a learned potential, on a structure that it relaxed and DFT didn't predicts that MoNiP (P$\bar{6}$2m) (partner: Zn(0001), face: (0 0 1)) has a W$_{ad}$ on Zn(0001) (MLIP energies and geometry, not DFT-relaxed) of 3.09 J/m2 and a wetting ratio W$_{ad}$/2γ with Zn(0001) (ML potential at its own optimized geometry, not DFT-optimized) of 2.57.